DFT results

CdIn2SiN4 in I-42m, tetragonal
functional: PBEsol
second-order elastic constant C13: 133.1 GPa
second-order elastic constant C33: 189.8 GPa
second-order elastic constant C44: 98.88 GPa
polycrystalline Poisson's ratio ν (Hill average): 0.311
v_L (polycrystal): 6.160 km s⁻¹
speed of sound (shear waves, polycrystal): 3.224 km s⁻¹

HfAuGa in F-43m, cubic
functional: r²SCAN
harmonic mean of the directional hole effective masses: 0.681 m₀
arithmetic mean of the Voigt and Reuss shear moduli: 59.09 GPa
Hill-averaged Young's modulus: 155.2 GPa
second-order elastic constant C11: 190.1 GPa
second-order elastic constant C12: 113.0 GPa

CoPd5 in P-62m
functional: HSEsol
calculated band gap E_g: 0.00 eV

CsKNa3H5 in Cm, monoclinic
functional: PBEsol
formation enthalpy: -0.16 eV/atom

HgSnBiAs in I212121
functional: r²SCAN
a-axis lattice constant: 6.301 Å
lattice parameter b: 6.495 Å
length of lattice vector c: 12.94 Å
calculated density: 7.568 g cm⁻³
mean nearest-neighbor separation: 2.729 Å

CdPbF6 in R-3, on the lattice of ZnPbF6
functional: HLE17
calculated smallest valence-to-conduction band gap at the same k-point: 3.615 eV

HfTi2S6 in P-31m, trigonal, -0.5% biaxial strain parallel to (0001)
functional: vdW-DF-cx
strain energy: 0.565 meV per atom
average in-plane stress (tensile positive): -0.938 GPa

MgRuPdIn in F-43m, cubic, -2.4% biaxial strain parallel to (111)
functional: r2SCAN+D3(BJ)
atomic volume: 15.2 Å³ per atom

Zn4SSe3 in P3m1, trigonal
functional: DD-RSH-CAM
calculated smallest valence-to-conduction band gap at the same k-point: 3.047 eV

Ba2HgAuAs2 in P-6m2, hexagonal
functional: SevenNet-0 (machine-learned potential)
arithmetic mean of the Voigt and Reuss shear moduli: 12.03 GPa
Hill-averaged Young's modulus: 32.94 GPa
second-order elastic constant C11: 67.21 GPa
second-order elastic constant C12: 45.07 GPa
second-order elastic constant C13: 27.16 GPa
second-order elastic constant C33: 53.97 GPa

Hf2NbSe6 in R-3, rhombohedral
functional: LDA
atomic volume: 22.0 Å³ per atom

YMoN3 in Cmcm, orthorhombic
functional: sX-LDA
calculated smallest valence-to-conduction band gap at the same k-point: 1.451 eV